Calculations on HgZn4Te4S in I-4 with HSE (remark: doubtful: it includes the strain energy of another functional's geometry) yield a ΔH_mix relative to HgZn4S5 (I-4) and HgZn4Te5 (I-4) of 14.27 meV atom⁻¹.